{"compound": "Y4COS2", "space_group": "P2/m", "method": "DFT (r2SCAN)", "wavelength (dip in reflectance) [nm]": 580, "reflectance (dip in reflectance) [%]": 15}
{"compound": "SrRh2GaSi", "space_group": "P4/nmm", "method": "DFT (r2SCAN)", "wavelength (dip in reflectance) [nm]": 470, "reflectance (dip in reflectance) [%]": 49}
{"compound": "DyRh4B4", "space_group": "P4_2/nmc", "method": "DFT (r2SCAN)", "wavelength (dip in reflectance) [nm]": 500, "reflectance (dip in reflectance) [%]": 48}
{"compound": "ScMg3Zr3", "space_group": "P6_3/m", "method": "DFT (r2SCAN)", "wavelength (dip in reflectance) [nm]": 690, "reflectance (dip in reflectance) [%]": 56}